{"compound": "pristine Ir(111)", "system": "surface Ir atom (bonded to H and 9 Ir, and to N of the adsorbate; 0.1 Å above the adsorbate-free surface's top heavy atom) beside the adsorbed product of the step NMe2* → MeN=CH2* + H* (earlier: NMe2 is adsorbed alone), surface coverage 0.98 nm⁻²", "method": "PBEsol ΔSCF on r2SCAN+rVV10 geometries", "remark": "its lab check passed, but had no case like this; the product may have lower forms", "core-level Ir 4f7/2 binding energy (from the Fermi level, calibrated to one measured line) [eV]": 60.68, "core-level Ir 4f7/2 binding-energy shift (relative to the substrate's own line) [eV]": -0.13}